Calculated properties

| crystal | symmetry | system | theory | remark | result |
|---|---|---|---|---|---|
| Mg2In9Ga | P4/mmm | - | GGA-PBEsol | - | average DOS within approximately ±0.4 eV of the Fermi level 0.421 states/eV per atom |
| TaRuCoZn | F-43m | Fe at the Ru position, 1-in-8 replacement | r²SCAN | - | average DOS within approximately ±0.4 eV of the Fermi level 0.239 states/eV per atom |
| CuAl<sub>3</sub> | P-3m1 | Si at the Al position (site 3 of 7), 8.33% Si-doped | LDA | - | average DOS within approximately ±0.4 eV of the Fermi level 0.374 states/eV per atom |
| ZrSnTe<sub>4</sub> | Imma | - | GGA-PBEsol | - | average DOS within approximately ±0.4 eV of the Fermi level 0.523 states/eV per atom; shear modulus (VRH average) 9.87 GPa; Young's modulus (Voigt–Reuss–Hill average) 26.50 GPa; Poisson's ratio (Hill) 0.343; longitudinal sound velocity v<sub>l</sub> (polycrystalline) 2.540 km s⁻¹; transverse acoustic velocity v<sub>T</sub> in polycrystalline form 1.241 km s⁻¹ |
| γ-trititanium pentoxide | C2/c | P at the O position (site 1 of 3), 1-in-20 replacement | HSE12 | - | average DOS within approximately ±0.4 eV of the Fermi level 0.185 states/eV per atom |
| TiTa<sub>3</sub>NbC<sub>5</sub> | Cm | neutral vacant Ta site (site 3 of 3), cell size N<sub>atoms</sub> = 30 | r²SCAN | - | average DOS within approximately ±0.4 eV of the Fermi level 0.251 states/eV per atom |
| Cd<sub>4</sub>SnS<sub>4</sub>Se | R3m | neutral antisite Cd on the S sublattice (site 1 of 4), cell size N<sub>atoms</sub> = 30 | TM | - | average DOS within approximately ±0.4 eV of the Fermi level 0.212 states/eV per atom |
| U2ReAl3 | P63/mmc | - | r²SCAN | - | average DOS within approximately ±0.4 eV of the Fermi level 0.862 states/eV per atom; spin polarisation near the Fermi level 60.93 %; maximum spin magnetic moment on a single atom 2.371 μ_B |
| MgAg<sub>5</sub>Zn<sub>2</sub> | I4/mcm | neutral antisite Zn on the Mg sublattice, cell size N<sub>atoms</sub> = 32 | r²SCAN+SOC | - | average DOS within approximately ±0.4 eV of the Fermi level 0.259 states/eV per atom |
| Mo<sub>4</sub>WAl | C2/m | - | r²SCAN-L | - | average DOS within approximately ±0.4 eV of the Fermi level 0.583 states/eV per atom |
| PdNi<sub>2</sub>B | Cmcm | - | HSE12s | doubtful: it relaxed to a cell whose proportions differ from the given one's by over 8% | average DOS within approximately ±0.4 eV of the Fermi level 0.326 states/eV per atom |
| Ti<sub>4</sub>TaV<sub>3</sub>C<sub>4</sub> | R3m | neutral vacant vanadium site, cell size N<sub>atoms</sub> = 24 | r²SCAN | - | average DOS within approximately ±0.4 eV of the Fermi level 0.652 states/eV per atom |
| beta-Ti<sub>3</sub>Au | Pm-3n | - | HSE12s | - | average DOS within approximately ±0.4 eV of the Fermi level 0.696 states/eV per atom |
| Nb<sub>2</sub>WAlC<sub>2</sub> | P6<sub>3</sub>mc | - | r²SCAN | - | average DOS within approximately ±0.4 eV of the Fermi level 0.383 states/eV per atom |
| W<sub>2</sub>Pd<sub>3</sub>Pt<sub>3</sub> | C222 | - | HSE | - | average DOS within approximately ±0.4 eV of the Fermi level 0.401 states/eV per atom |
| 6R-TaS2 | R3m | Rh substituting for Ta (site 1 of 2), 1 in 8 | r²SCAN+D3(BJ) | - | average DOS within approximately ±0.4 eV of the Fermi level 0.427 states/eV per atom |
| Ti<sub>8</sub>C<sub>4</sub>NO<sub>3</sub> | R-3m | neutral vacant O site, cell size N<sub>atoms</sub> = 32 | r²SCAN+D3(BJ) | - | average DOS within approximately ±0.4 eV of the Fermi level 0.366 states/eV per atom |
| Mg<sub>9</sub>AgIn<sub>2</sub> | P4/mmm | neutral antisite Ag on the In sublattice, cell size N<sub>atoms</sub> = 48 | r²SCAN+rVV10 | - | average DOS within approximately ±0.4 eV of the Fermi level 0.383 states/eV per atom |
| CaSc<sub>2</sub>In<sub>3</sub> | P4/mmm | La at the Ca position, 1-in-4 replacement | HSE12s | - | average DOS within approximately ±0.4 eV of the Fermi level 0.513 states/eV per atom |
| Ag<sub>2</sub>HgGeS<sub>2</sub>Te<sub>2</sub> | Fmm2 | Br at the Te position, 1-in-8 replacement | r²SCAN | - | average DOS within approximately ±0.4 eV of the Fermi level 0.160 states/eV per atom |
| NiCo<sub>2</sub>Se<sub>4</sub> | I4<sub>1</sub>/amd | - | N12 | - | average DOS within approximately ±0.4 eV of the Fermi level 0.544 states/eV per atom |
| AgCu<sub>2</sub> | Fd-3m | - | GGA-PBEsol | - | average DOS within approximately ±0.4 eV of the Fermi level 0.297 states/eV per atom |
| Sr<sub>2</sub>MgIn<sub>7</sub> | P-4m2 | neutral native Sr interstitial, cell size N<sub>atoms</sub> = 40 | r²SCAN+D3(BJ)-ATM+SOC | - | average DOS within approximately ±0.4 eV of the Fermi level 0.308 states/eV per atom |
| Ta<sub>4</sub>AlB<sub>10</sub> | P6/mmm | Ti at the Ta position (site 1 of 2), 25% Ti-doped | LDA | - | average DOS within approximately ±0.4 eV of the Fermi level 0.211 states/eV per atom |